| crystal | symmetry | method | result |
|---|---|---|---|
| YIn(AsO4)2 | I-4m2 | r²SCAN | B/G 2.38; longitudinal acoustic velocity 6.48 km s⁻¹; transverse elastic wave velocity vt 3.36 km s⁻¹; average elastic wave velocity vm 3.76 km s⁻¹; Debye temperature TD 481 K; minimum lattice thermal conductivity 1.4 W m-1 K-1 |
| La2RuAg | P2/m | r²SCAN | first-neighbor distance r(La–Ru) 2.81 Å; first-neighbor distance r(La–Ag) 3.35 Å |
| Y2Pd2Ga | Immm | r²SCAN | principal component of the electric field gradient at the gallium site -4.21 ×10²¹ V/m²; EFG asymmetry parameter η at the Ga site 0.86; Ga quadrupolar coupling magnitude 17.4 MHz; highest nuclear quadrupole resonance frequency of gallium 9.73 MHz |
| Sc2C | Fd-3m | r²SCAN | absorption cross section per particle volume (C_abs/V) for a small sphere immersed in water, 400 to 700 nm 21 μm²/μm³; absorption cross section per particle volume (C_abs/V) for a small sphere immersed in water, 700 to 1350 nm 6.1 μm²/μm³ |
| La2MgVO6 | P2_1/c | r2SCAN+U | stiffness matrix element C44 84.1 GPa; stiffness matrix element C55 88.8 GPa; stiffness matrix element C66 81.6 GPa; stiffness matrix element C15 -8.3 GPa; stiffness matrix element C25 3.1 GPa; stiffness matrix element C35 -0.2 GPa |
| Ti6Co5 | Cmmm | r²SCAN | modulus of rigidity 69.4 GPa; tensile modulus 179 GPa; Poisson ratio 0.29; density ρ 6.26 g cm⁻³; inverse volume compressibility 141 GPa; universal anisotropy 0.18 |
| Co2NiCu | R-3m | r²SCAN | ΔHf 0.1 eV/atom |
| Mg7SBr12 | R-3 | r2SCAN+rVV10 | cell volume per atom 25 Å3/atom |
| Cs2TlInF6 | Fm-3m | r²SCAN | mean net atomic charge of Cs from Bader analysis 0.92 e; mean net atomic charge of Tl from Bader analysis 0.89 e; mean net atomic charge of In from Bader analysis 2.16 e; mean net atomic charge of F from Bader analysis -0.82 e |
| Gd3Ni2Rh2Si4 | Immm | r²SCAN | Drude plasma energy ħΩ_p 2.39 eV; rms band velocity at the Fermi level 2.88 ×10⁵ m/s; bulk resistivity × electron mean free path 27.1 ×10⁻¹⁶ Ω m²; minimum unscreened plasma frequency 2.35 eV; plasma frequency along the direction where it is highest 2.43 eV; best-axis ρλ 25.5 ×10⁻¹⁶ Ω m² |
| RbCaBrCl2 | P4mm | HSE06 | computed band-gap energy 6.0 eV |
| ZrFe4In | F-43m | r²SCAN | ΔHf -0.1 eV/atom |
| tetragonal Mo2N | - | r²SCAN | principal component of the electric field gradient at the molybdenum site -4.81 ×10²¹ V/m²; EFG asymmetry parameter η at the Mo site 0.17; Mo quadrupolar coupling magnitude 2.56 MHz; highest nuclear quadrupole resonance frequency of molybdenum 0.763 MHz; principal component of the electric field gradient at the nitrogen site 0.99 ×10²¹ V/m²; EFG asymmetry parameter η at the N site 0.00 |
| La6AuSn2 | P-62m | r²SCAN | incompressibility 47 GPa |
| BaSrGa2Al2 | P4mm | r²SCAN | bare Drude plasma energy 2.60 eV; lowest bare plasma energy over all polarisations 0.93 eV; lowest volume plasmon energy Ep 11.33 eV; absorptance averaged over the solar spectrum in the opaque limit 46 %; daylight transmission at 10 nm thickness 16 %; hyperbolic bandwidth 0.24 eV |
| CuAu2Zn6 | Immm | r²SCAN | ε2^inter(3 eV) 8.6; ε2^inter(5 eV) 4.1 |
| Zn2SiO4 | I-42m | r²SCAN | first-neighbor distance r(Si–O) 1.63 Å; first-neighbor distance r(Zn–O) 1.97 Å |
| CaVP2O7 | P-1 | r2SCAN+U | stiffness matrix element C11 94.9 GPa; stiffness matrix element C12 56.5 GPa; stiffness matrix element C13 51.8 GPa; stiffness matrix element C22 194 GPa; stiffness matrix element C23 38.1 GPa; stiffness matrix element C33 186 GPa |
| Mg2Au3Ga | P-3m1 | r²SCAN | reflectance at 450 nm 82 %; reflectance at 550 nm 82 %; reflectance at 633 nm 79 %; reflectance at 650 nm 78 % |
| La(BF4)3 | P6_3/m | r²SCAN | cell volume per atom 13 Å3/atom |
| CrFeIr2 | P4/mmm | r²SCAN | mean net atomic charge of Cr from Bader analysis 0.98 e; mean net atomic charge of Fe from Bader analysis 0.72 e; mean net atomic charge of Ir from Bader analysis -0.85 e |
| PtAlSe4 | P2/m | r2SCAN+rVV10 | absorption cross section per particle volume (C_abs/V) for a small sphere immersed in water, 400 to 700 nm 15 μm²/μm³; absorption cross section per particle volume (C_abs/V) for a small sphere immersed in water, 700 to 1350 nm 4.8 μm²/μm³ |
| LiAgF2 | C2/m | r²SCAN | ΔHf -2.1 eV/atom |
| Li4ZrIrO6 | C2 | HSE06 | computed Eg^dir 1.64 eV |
| Zr2TaRu5Si2 | P4/mbm | r²SCAN | first-neighbor distance r(Ru–Si) 2.36 Å; first-neighbor distance r(Ta–Ru) 2.69 Å; first-neighbor distance r(Zr–Si) 2.78 Å |
| BaEu2Ti2O7 | I4/mmm | r²SCAN | spacing between the uppermost valence band and the next one of like spin 0.00 eV |
| CsPd2Hg | R-3m | r²SCAN | lightness in the CIE L*a*b* color space 71; a* coordinate in CIELAB color space 1; b* 1; CIELAB chroma C* 2 |
| AuScSnS3 | Cmcm | r2SCAN shifted to the HSE06 gap | real part of the refractive index for E ∥ a at 589 nm 4.39; nb(589 nm) 5.39; refractive index n in the crystallographic c direction at λ = 589 nm 3.89 |
| C12H17ClN3O6 | Fdd2 | r2SCAN+rVV10 shifted to the HSE06 gap | real part of the refractive index for E ∥ a at 589 nm 1.91; nb(589 nm) 2.29; refractive index n in the crystallographic c direction at λ = 589 nm 1.84 |
| Nb2RuIr5 | Pbam | r²SCAN | real relative permittivity (n² − k²) at 633 nm 18; ε2 at 633 nm 41 |
| TaNbRuPt | Pmmm | r²SCAN | incompressibility 258 GPa |
| Pt2CuGa | Cmmm | r²SCAN | cell volume per atom 14 Å3/atom |